Within DD-PBE0 on HSE06 geometries, Ga-site Cd in beta-Ga2O3 (charge 0, spin 1/2, on the Ga site with 6 O at a mean 2.00 Å, about C1 symmetry, nucleus: Cd with 6 O at 2.11 to 2.26 Å, part of the defect, 2.17 Å from the atom with the most spin) (remark: the isotropic part lacks core polarization) is found to have a Fermi contact coupling constant of ¹¹¹Cd of 437 MHz and an anisotropic ¹¹¹Cd hyperfine coupling constant b (A∥ = a + 2b) of -55.8 MHz.